| Formula | Theory | Remark | Result |
|---|---|---|---|
| the gas-phase reaction Ga(NHMe)3 → GaH(NHMe)2 + HN=CH2 | ωB97M(2)//PBE0-D3(BJ) | not checked against measurements | ΔH_298K for the reaction 122.6 kJ mol⁻¹ |
| bimolecular gas-phase exchange ReF6 + Si2H6 → ReHF5 + SiH3SiH2F | ωB97M-V//ωB97X-D3(BJ) | not checked against measurements; strong spin-orbit coupling is left out | 298 K reaction enthalpy -34.3 kJ mol⁻¹; ΔrG(100 °C, 1 bar) -48.8 kJ mol⁻¹; ΔrG(200 °C, 1 bar) -52.4 kJ mol⁻¹; ΔrG(300 °C, 1 bar) -56.0 kJ mol⁻¹; ΔrG(400 °C, 1 bar) -59.5 kJ mol⁻¹ |